Calculated properties

When Ir12P7Sc2 (P-6) is calculated with DFT (r2SCAN), the R(450 nm) is 48 %, the R(550 nm) is 46 %, the R(633 nm) is 45 % and the R(650 nm) is 45 %.